Calculated properties

## Zr on an Al site at the Σ5 (310)[001] symmetric tilt grain boundary of θ-phase CuAl2, one solute per 0.91 nm² of boundary area
r2SCAN results
remark: not checked against measurements
change in Griffith work of interfacial separation per solute atom (Rice-Wang, negative if embrittling), solute at the energetically preferred site on either fracture surface: 0.14 eV
change in work of separation per area, solute in the most favourable surface site on either side of the fracture: 0.02 J m-2
free-surface segregation energy ΔE_seg^FS in CuAl2, relative to the solute on a substitutional bulk site, for the most stable site on either fracture surface (negative = segregation favored): -0.49 eV

## Cl at the coincidence boundary between Ru (0001) and WC-prototype TaN (0001) terminated by Ta, 1 solute per 1.01 nm², 16:13 surface unit cell match, twist angle 13.9°, TaN strain 2.2% and 2.2%
PBEsol results
remark: the same calculation in r2SCAN missed its lab check; an idealized interface, with no sites tried inside the TaN; the conductor would break within itself first
Rice-Wang strengthening energy per solute atom (positive = strengthening, negative = embrittling), solute remaining on the TaN surface: -5.97 eV

## sigma-9 (114)[1-10] symmetric tilt grain boundary in bcc Mo containing Sb, one solute per 0.84 nm² of boundary area
r2SCAN results
remark: only its sign was checked against measurements
Rice-Wang embrittlement energy per solute atom, signed negative for embrittlers and positive for cohesion enhancers, solute not redistributed after cleavage: -1.67 eV
W_sep(segregated) − W_sep(clean), as-cleaved solute position: -0.32 J m-2

## Ru on an Al site at the Σ3 (112)[1-10] symmetric tilt grain boundary of L1_2-ordered Al3Sc, one solute per 1.64 nm² of boundary area
r2SCAN results
remark: not checked against measurements; the host has moments that may be an artifact; the cut leaves faces that lie above the crystal's plain ones
Rice-Wang embrittlement energy per solute atom, signed negative for embrittlers and positive for cohesion enhancers, solute not redistributed after cleavage: 1.45 eV
W_sep(segregated) − W_sep(clean), as-cleaved solute position: 0.14 J m-2
surface segregation energy from a substitutional site in bulk Al3Sc, solute left at its as-cleaved site (negative if bound): 1.24 eV

## Cl at the coincidence interface of Ru(0001) with Ti(0001), one solute atom per 1.01 nm², matched at 16:13 surface cells, rotated by 13.9°, Ti strained by 2.2% and 2.2%
PBEsol results
remark: the same calculation in r2SCAN missed its lab check; an idealized interface, with no sites tried inside the Ti; a lower structure may exist; a lower, rearranged form isn't counted; the conductor would break within itself first
Rice-Wang strengthening energy per solute atom (positive = strengthening, negative = embrittling), solute remaining on the Ti surface: -5.51 eV

## interstitial B at the coincidence interface of Si-terminated CoSi2(111) with bcc Ta(110), Γ = 1/1.22 atoms/nm², 5:8 interface supercell, twisted by 24.7°, Ta lattice strained 0.5% and -1.5%
PBEsol results
remark: the same calculation in r2SCAN missed its lab check; an idealized interface, with no sites tried inside the Ta; it's nearly two separate defects in one place; on the faces it's nearly two separate defects; the conductor would break within itself first
Rice-Wang strengthening energy per solute atom (positive = strengthening, negative = embrittling), solute remaining on the CoSi2 surface: -0.04 eV

## grain-boundary Al in bcc W, S3 (112)[1-10] symmetric tilt boundary, one solute per 0.74 nm² of boundary area
PBEsol results
remark: only its sign in r2SCAN was checked against measurements
change in Griffith work of interfacial separation per solute atom (Rice-Wang, negative if embrittling), solute at the energetically preferred site on either fracture surface: -1.22 eV

## Bi at the Cu/rock-salt TaN coincidence interface (Cu(111) ∥ TaN(111), Ta-terminated), 1 solute per 0.72 nm², 13:9 surface unit cell match, twist angle 13.9°, TaN strain -2.3% and -2.3%
RPBE results
remark: the same calculation in r2SCAN missed its lab check; an idealized interface, with no sites tried inside the TaN; the partner has distorted; the conductor would break within itself first
Rice-Wang strengthening energy per solute atom (positive = strengthening, negative = embrittling), solute remaining on the TaN surface: -3.06 eV

## Si substituting for Sc at the coincidence interface of Al3Sc(111) with Si-terminated 3C-SiC(111), 1 solute per 1.16 nm², 4:13 surface unit cell match, twist angle 13.9°, SiC strain 4.1% and 4.1%
r2SCAN results
remark: this method missed its lab check; an idealized interface, with no sites tried inside the SiC; the conductor would break within itself first
Rice-Wang strengthening energy per solute atom (positive = strengthening, negative = embrittling), solute remaining on the Al3Sc surface: 0.77 eV
solute effect on work of separation, ΔW_sep per unit area, solute on the Al3Sc cleavage surface: 0.11 J m-2

## Mn_Mo at the coincidence interface of tetragonal MoSi2(110) with elemental Ti(0001), Γ = 1/0.71 atoms/nm², 4:9 interface supercell, twisted by 0.1°, Ti lattice strained 2.8% and 2.5%
PBEsol results
remark: the same calculation in r2SCAN missed its lab check; an idealized interface, with no sites tried inside the Ti; the conductor would break within itself first
Rice-Wang strengthening energy per solute atom (positive = strengthening, negative = embrittling), solute remaining on the MoSi2 surface: -0.03 eV

## Pt in the symmetric tilt Σ3(112)/[1-10] GB of fcc Rh, one solute per 0.71 nm² of boundary area
RPBE results
remark: only its sign in r2SCAN was checked against measurements
Rice-Wang embrittlement energy per solute atom, signed negative for embrittlers and positive for cohesion enhancers, solute not redistributed after cleavage: -0.16 eV

## Ni substituting for Si at the coincidence interface of tetragonal MoSi2(110) with Ti-terminated TiN(111), one solute atom per 0.71 nm², matched at 4:9 surface cells, rotated by 0.1°, TiN strained by 0.9% and 0.6%
PBEsol results
remark: the same calculation in r2SCAN missed its lab check; an idealized interface, with no sites tried inside the TiN; the conductor would break within itself first
Rice-Wang strengthening energy per solute atom (positive = strengthening, negative = embrittling), solute remaining on the MoSi2 surface: -0.62 eV